According to SevenNet-l3i5 (machine-learned potential), tetragonal Au2CrPd (P4/mmm, #123) (remark: doubtful: it relaxed to a cell whose proportions differ from the given one's by over 8%) has a bulk modulus B of 138 GPa. According to DFT-HSE06, rhombohedral Pt6SiY2 (R-3m, #166) (remark: doubtful: it includes the strain energy of another functional's geometry) has a formation enthalpy of -1.3 eV per atom. According to PET-OMat-S (machine-learned potential), the (11-20) surface of MnNiSn (P63/mmc) (4.3 Å film) has a surface energy per unit area of 1.0 J m-2. At the DFT-PBEsol level, the (110) face of cubic AgScZn2 (Fm-3m, #225) (13.5 Å thick film) shows a work function Φ of 4.0 eV.